I atom transfer from adsorbed SiBr2I to the Si-terminated Mo3Si(110) surface, leaving SiBr2* by harmonic transition-state theory on r²SCAN+rVV10//rev-vdW-DF2 (remark: the same calculation in rev-vdW-DF2 missed its lab check on barriers) => log10 of the forward rate constant in s⁻¹ (200 °C) 11.3, log10 of the forward rate constant in s⁻¹ (300 °C) 11.5, log10 of the forward rate constant in s⁻¹ (400 °C) 11.7, log10 of the backward rate constant in s⁻¹ (300 °C, per site at unit coverages) 11.2
NbSi2 film grown by thermal ALD from successive NbI5, SiH4 and H2 exposures, in that order, on Si-terminated NbSi2(10-12), doses: 10 Pa for 2 s then 100 Pa for 10 s then 100 Pa for 10 s, with 5 s purges by a mean-field microkinetic model on optB88-vdW//rev-vdW-DF2 (worse than guessing on published processes) (remark: this model missed its lab check; saturation is unsure, as dense layers rebuild the surface; self-limited growth) => net Nb growth per cycle (100 °C) 2.0 atoms/nm², net Si growth per cycle (100 °C) 3.8 atoms/nm²
gas-phase ion-pair formation e⁻ + Ni(EtCp)F → NiF⁻ + EtCp⁺ + e⁻ by r²SCAN-D4//ωB97X-D3(BJ) (remark: not checked against measurements; a ground state's spin is unsure) => thermochemical threshold energy at 0 K 9.98 eV
O interstitial in amorphous Ga2O3, where at net charge 0 the defect is a peroxide dumbbell, its two O ends bound to Ga at 1.93/1.96 Å and 2.03/2.12 Å respectively by r²SCAN (remark: a learned potential made the glass; not checked against measurements, and a related check on crystals missed; one site in one model) => transition level above valence band (0/-2) 0.72 eV
polar orthorhombic (Pca21) HfO2 with Lu on 12.5% of the cation sites and Ta on 12.5% of the cation sites, stress-free, one quasi-random Hf24Lu4Ta4O64 cell by r²SCAN => mean static permittivity (at fixed strain) 22.7, static permittivity along the long axis a (at fixed strain) 20.1, static permittivity along b (at fixed strain) 25.1, static permittivity along the polar axis c (at fixed strain) 23.0
symmetric Ru(0001)/a-HfO2/Ru(0001) capacitor structure, heterointerface 1 by LAK (remark: one small model of the interface; the same calculation in HSE06 failed its lab check) => electron barrier from the Fermi level to the oxide's CBM 1.93 eV
gallium nitride GaN, Ti at an interstitial site, total magnetic moment 0 μB for q = +4 and 1 μB for q = +3 by r²SCAN (remark: this method missed its lab check) => transition level above valence band (+4/+3) 0.37 eV, transition level below conduction band (+4/+3) 2.00 eV
In-Zn-O in the amorphous phase (In:Zn at. ratio 1:2), O atom (bonded to 1 In and 3 Zn; 2.74 Å from the defect) at an O vacancy (charge +2; the missing O was bonded to 2 In and 2 Zn; nearest metals In at 2.2 Å, Zn at 2.3 Å, Zn at 2.4 Å, In at 2.6 Å and Zn at 3.4 Å) by r²SCAN (remark: not checked against measurements; a learned potential made the glass; includes a lasting rearrangement of the glass; without the cell's charged background, about 0.2 eV higher per unit of positive charge; with the core hole its sign may differ) => initial-state O 1s binding-energy shift (relative to its element's mean in the defect-free film) 0.06 eV, initial-state O 1s binding-energy shift (relative to the same atom without the defect) 0.41 eV